Computed values

cubic SnHg₃S₄ (P-43m, cubic) by evGW0@PBEsol → calculated electronic band gap 0.94 eV
hexagonal BaGa₄O₇ (P6₃/m, hexagonal) by LDA → calculated electronic band gap 3.09 eV
tetragonal MnRh₅In₄ (P4/mmm, tetragonal), (101) face, 9.3 Å slab by HSE06 → calculated electronic band gap 0.00 eV
tetragonal BaCaZn (I4mm, tetragonal), (110) face, 13.6 Å slab by HSE06 → calculated electronic band gap 0.00 eV
tetragonal Sc₂HfGe₂ (P4/mbm, tetragonal), (100) face, 14.2 Å slab by HSEsol → calculated electronic band gap 0.00 eV
tetragonal Al₂GeTe (I-42d, tetragonal) by DD-PBE0 → calculated electronic band gap 1.46 eV
MgPtIn (F-43m), (110) surface, 6.7 Å film by mBEEF → calculated electronic band gap 0.00 eV
RbK3Cl8 (P1) by evGW0@r2SCAN → calculated electronic band gap 5.80 eV
monoclinic Rh₃NiB₂ (C2/m, monoclinic), (100) face, 5.5 Å slab by HSE06 → calculated electronic band gap 0.00 eV
Cr₂Pt₆B, film, in (111) orientation,, about 14 Å thick, orientation given in the ordered crystal's axes, with tungsten in place of the outermost chromium by PBEsol → calculated electronic band gap 0.00 eV
rhombohedral SrMgZn₂ (R-3m, rhombohedral), (11-20) face, 4.6 Å slab by LDA → calculated electronic band gap 0.00 eV
orthorhombic AgAl (Pmmn, orthorhombic), (001) face, 9.4 Å slab by r²SCAN → calculated electronic band gap 0.00 eV
rhombohedral AlBAs₂ (R3m, rhombohedral), (11-20) face, 3.7 Å slab by HISS → calculated electronic band gap 1.96 eV
Cu3InSe4 (I-42m), (100) surface, 5.6 Å film by r²SCAN → calculated electronic band gap 0.76 eV
tetragonal ScHfAg₄ (P4/mmm, tetragonal), (101) face, 13.0 Å slab by LDA → calculated electronic band gap 0.00 eV
tetragonal Pd₇CuP₂ (I4/mmm, tetragonal) by HSE06 → calculated electronic band gap 0.00 eV